Simulation summary

A (0001)-oriented surface of bismuth fluoride (BiF3) (P-3c1, No. 165) (3.6 Å film) was studied in r2SCAN, where its E_vac − E_CBM equals 4.40 eV. Within PBEsol, CoNiCu2 (R-3m, No. 166) is found to have an atomic volume of 10.8 Å³ per atom.